DFT results

| Crystal | Space group | Theory | Saturation magnetic polarisation J_s [T] | Spin polarization at E_F [%] |
|---|---|---|---|---|
| Cr2Mo2Ti | Cmcm, No. 63 | DFT (r2SCAN) | 0.14 | -50 |